## Nb₅Se₄ [I4/m], (101) surface plane, 9.7-Å-thick slab
HSEsol results
workfunction: 3.85 eV

## Hf₂Ge [I4/mcm], (101) surface plane, 4.1-Å-thick slab
MS-B86bl results
workfunction: 3.59 eV

## Mo₂Si₃C₅ [Imm2], (010) surface plane, 15.3-Å-thick slab
HSE06 results
workfunction: 5.09 eV

## Sc₂SiSe [Cmcm], (001) surface plane, 3.7-Å-thick slab
HSE06 results
workfunction: 3.33 eV

## TiNbGe [I4/mmm], (100) surface plane, 11.2-Å-thick slab
vdW-DF2 results
workfunction: 4.34 eV

## NbWGe2Si2 [C2/m], (100) surface, 8.1 Å film
PBEsol results
workfunction: 4.29 eV

## Pd4Cu5 [Immm], (001) surface, 10.6 Å film
r²SCAN+SOC results
workfunction: 4.91 eV

## Y₃ScIn₄ [P4/mmm], (110) surface plane, 12.9-Å-thick slab
PBEsol results
workfunction: 3.71 eV

## Y₃C [R-3m], (11-20) surface plane, 8.9-Å-thick slab
rMS-RPBEl results
workfunction: 2.79 eV

## La2InGe [Amm2], (010) surface, 13.9 Å film
r²SCAN results
workfunction: 3.14 eV

## Y₂ZnGa₃ [P3m1], (11-20) surface plane, 6.5-Å-thick slab
HSE06 results
workfunction: 4.02 eV

## Mg₂Pd₅Al [Pbam], (100) surface plane, 10.8-Å-thick slab
r²SCAN results
workfunction: 4.08 eV

## Pd₈InGa₂ [Immm], (001) surface plane, 6.1-Å-thick slab
r²SCAN results
workfunction: 4.91 eV

## TaPt₄ [I4/m], (101) surface plane, 13.3-Å-thick slab
r²SCAN+SOC results
workfunction: 5.09 eV

## Ba₂La₄Sb₃O₂ [I4/mmm], (101) surface plane, 4.8-Å-thick slab
BEEF-vdW results
workfunction: 2.70 eV

## scandium monosulphide [P6₃/mmc], (11-20) surface plane, 3.6-Å-thick slab
HSE06 results
workfunction: 3.69 eV

## Ag₅Al₃ [C2/m], (100) surface plane, 9.2-Å-thick slab
TM results
workfunction: 4.29 eV

## VW [Cmmm], (100) surface plane, 7.7-Å-thick slab
r²SCAN+D3(BJ)-ATM results
remark: doubtful
workfunction: 3.64 eV

## Fe₂Co [P-6m2], (11-20) surface plane, 4.9-Å-thick slab
r²SCAN results
remark: doubtful
workfunction: 3.84 eV

## Ti₆Bi₂P, (10-10)-oriented film, ~12 Å thick, indexed on the ordered crystal's axes, outermost Ti replaced by Sc
r²SCAN results
remark: doubtful
workfunction: 3.52 eV

## manganese tetraboride, (010)-oriented film, thickness ≈ 11 Å, Ga substituted for the outermost B
HSE06 results
remark: doubtful
workfunction: 4.23 eV

## PdZrSb₂ [P4/nmm], (100) surface plane, 6.3-Å-thick slab
HSE12s+SOC results
workfunction: 4.55 eV

## Mg₃Y₄Bi [R-3m], (10-10) surface plane, 7.7-Å-thick slab
HSE06 results
workfunction: 3.24 eV

## HfZrSi2 [P4/mmm], (110) surface, 13.3 Å film
r²SCAN results
workfunction: 4.58 eV